Simulation summary

When the transition state for conversion of ZrCl2F2 and HF into ZrClF3 and HCl by homogeneous vapor-phase protonolysis (singlet-state reaction) is calculated with ωB97X-D3(BJ), the breaking zirconium–chlorine bond distance is 2.64 Å, the Mayer bond order (MBO) of the Zr–Cl bond being broken is 0.52, the breaking hydrogen–fluorine bond distance is 1.21 Å, the Mayer bond order (MBO) of the H–F bond being broken is 0.37, the Zr-F distance (forming bond) is 2.11 Å and the MBO of the forming Zr–F bond is 0.51.
We ran r2SCAN+rVV10 on SiH3(NiPr2) adsorbed on W(110)-(2×1)-O with 0.5 ML O in threefold hollows (adsorbed as the whole molecule, 0.88 per square nanometre) (remark: at best metastable, as a reacted form is lower in r2SCAN+rVV10) and found that its adsorbate net charge from Bader analysis is 0.14 e and its adsorption-induced work function change is -1.03 eV.
We ran HSE06 on the Ba_In defect in InSb (remark: this method missed its lab check) and found that its highest stable charge q is 1 e and its lowest stable charge state q is 0.00 e.
When SiHI2 adsorbed on Si-terminated PtSi(011) (axes b < a < c) precovered with 5.1 F per nm² (slab area 1.58 × 10⁻¹⁴ cm² per cell) is calculated with optB88-vdW//rev-vdW-DF2 (remark: the same calculation in rev-vdW-DF2 missed its lab check on clean surfaces), the formation energy relative to HI(g), SiH4(g) and H2(g) is -2.02 eV and the change in E_ads with respect to the pristine surface (positive = less strongly bound) is 0.70 eV.
When the reaction Si-N + H2S → Si-SH + H-N of one molecule with one Si-N bond in amorphous SiOCN with 11% H (modelled as Si40O40N18C10H14) (at one 1.74 Å bond picked for a low transition state, with the attacked Si bonded to 1 O, 1 N and 2 C, and the leaving N to 1 H and 2 Si at angles of 113° and 121° to the bond) is calculated with rev-vdW-DF2 on r2SCAN+rVV10 geometries (remark: barely checked against measurements; the glass is a bond-switching model; probably about 0.2 eV too low, to judge by coupled cluster on molecules; the attacked bond doesn't fully break), the ΔE‡ (relative to the separated gas molecule and glass) is 0.34 eV and the ΔE‡ relative to the molecule's lowest minimum beside the bond is 0.72 eV.
When a C atom (in C2H5; bonded to 2 H and C, and to Ge of the surface) of reacted GaEt3 (split into C4H10Ga (on Ge) and C2H5 (on Ge)) on Ge(100)-p(2×2) (clean, buckled dimers) (at a coverage of 0.78/nm²) is calculated with r2SCAN ΔSCF on r2SCAN+rVV10 geometries (remark: not checked against measurements; other products may be lower), the ΔBE(C 1s) relative to C bonded to 2 H, C and Ga in gaseous GaEt3 is -0.74 eV, the initial-state component of the C 1s BE shift referenced to C with 2 H, C and Ga neighbors in gaseous Ga(C2H5)3 is 1.20 eV and the final-state (screening) part of the C 1s shift (relative to C bonded to 2 H, C and Ga in gaseous GaEt3) is -1.94 eV.
We ran rev-vdW-DF2 on CH2CHC* on Al-terminated D0₂₃ (tI16) ZrAl3(110) and found that its q_ads (Bader) is -2.25 e, its work function change upon adsorption at one adsorbate per 1.47 nm² is -0.01 eV and its highest adsorbate normal-mode frequency (harmonic approximation) is 3016 1/cm.
We ran PBEsol at r2SCAN's lattice on the N_O–Ga_Hf pair in HfZrO4 (space group Pc) (polar orthorhombic phase, Hf and Zr in alternate (001) planes, charge +3, at a 3-fold site of O, C1 symmetry, local vibrational mode: the 2nd highest of 2 found about its light atoms, an asymmetric O-N-O stretch) (remark: its lab check passed, but had no case like this; further local modes may be missing) and found that its mode frequency (harmonic) is 995 1/cm.
We ran DD-PBE0 on HSE06 geometries on Al on Si's site next to Al on Si's site in 4H-SiC (space group P63mc) (4H polytype, charge -1, spin 1/2, on the hexagonal site of Si and the hexagonal site of Si, about Cs symmetry, nucleus: C with 3 Si at 1.85 to 1.87 Å and 1 Al at 2.01 Å, 3.14 Å from the atom with the most spin, mean of 2 alike) and found that its ¹³C isotropic hyperfine parameter a_iso is 15.4 MHz, its ¹³C anisotropic hyperfine parameter b (A∥ = a + 2b) is 15.8 MHz and its spin density integrated over the atom's Voronoi cell is 0.150 electrons.
We ran RPBE//rev-vdW-DF2 on the Al–EtCp bond-breaking step Al(N(CH3)2)2(EtCp)* → Al(N(CH3)2)2* + EtCp* on Al/Ir-terminated IrAl(110) (remark: an adsorbate's ring lies on the surface, and has nearly left its metal) and found that its activation barrier relative to the adsorbed reactant is 0.60 eV.
When the reaction H2* → 2 H* on Ru(10-15) precovered with 2.4 PhEt per nm² (1.69 nm² cell, PhEt: ethylbenzene) is calculated with r2SCAN+rVV10//rev-vdW-DF2 (remark: the same calculation in rev-vdW-DF2 missed its lab check on clean surfaces' barriers; an adsorbed state may be short-lived; it may split as it lands; getting through the layer probably has a higher barrier; no saddle, as the path falls straight to the products), the energy barrier of the proposed pathway from the adsorbed reactant is 0.02 eV.
We ran HSE06-D3(BJ)//r2SCAN+rVV10 on the reaction Ga(CH3)2* + H* → GaCH3* + CH4(g) (elimination from an adsorbed fragment; the group's CH3 leaves with the other site's H, and its Ga atom bonds to that site) at the two atoms of one dimer (Si-Ga(CH3)2 and Si-H) on otherwise H-covered Si(001)-2×1 (2.36 nm² cell) (remark: not checked against measurements) and found that its activation energy E_a is 2.01 eV and its reverse barrier from the adsorbed products is 1.22 eV.
We ran r2SCAN on r2SCAN+rVV10 geometries on an M-phase (P21/c) Hf0.5Zr0.5O2 (001) film with 6 layers of metal ions and vacuum on both sides (Hf and Zr in alternate planes, 2×1 cell, bare, doped with 1 Ti for Hf per 53 Å² cell, dopants in the second cation layer at the face with the lower vacuum level before doping) (remark: the same calculation in r2SCAN+rVV10 missed its lab check) and found that its E_segr relative to Ti in the middle of the slab (negative means segregation is preferred) is -0.095 eV per Ti.
When Nb(CH3)3Cl2 + HCOOH → Nb(HCOO)(CH3)2Cl2 + CH4 (gas-phase protonolysis) is calculated with transition-state theory with Eckart tunneling on CCSD(T)//ωB97X-D3(BJ) (remark: the same calculation in ωB97M-V missed its lab check on rates; its basis overbinds saddles with such heavy atoms, so the barrier is probably too low), the base-10 logarithm of the limiting high-pressure rate constant k_∞ in cm³ molecule⁻¹ s⁻¹ at 100 °C is -17.2, the base-10 logarithm of the limiting high-pressure rate constant k_∞ in cm³ molecule⁻¹ s⁻¹ at 200 °C is -16.8, the base-10 logarithm of the limiting high-pressure rate constant k_∞ in cm³ molecule⁻¹ s⁻¹ at 300 °C is -16.5 and the base-10 logarithm of the limiting high-pressure rate constant k_∞ in cm³ molecule⁻¹ s⁻¹ at 400 °C is -16.3.
When an F atom (in F5Mo; bonded to Mo, and to Hf of the surface) of reacted MoF6 (split into F5MoO (with O from the slab, on Hf) and F (on Hf)) on hydroxylated monoclinic HfO2(001), with 7.6 bridging OH per nm² (coverage 0.95 per nm²) is calculated with HSE06 ΔSCF on r2SCAN+rVV10 geometries (remark: not checked against measurements; other products may be lower), the E_B(F 1s) − E_B(F 1s, F bonded to Mo in MoF6 gas) is -3.30 eV.
We ran B2GP-PLYP-D3(BJ)//ωB97X-D3(BJ) on gaseous VH(OEt)3⁻ (triplet, anion of: triethoxohydridovanadium) (remark: the singlet is spin-contaminated, so the true gap is probably about twice this) and found that its singlet–triplet electronic energy gap (E_S − E_T) is 0.54 eV.